compound	space group	functional	relative energy vs. the Amm2 polymorph [meV/atom]
tetragonal perovskite barium titanate	-	PBE+SOC	2.47
orthorhombic LaNaO₆Zr₂	Imm2, no. 44	r²SCAN	-24.52
tetragonal ordered SrZr₀.₅Ti₀.₅O₃	P4mm, no. 99	PBE	7.05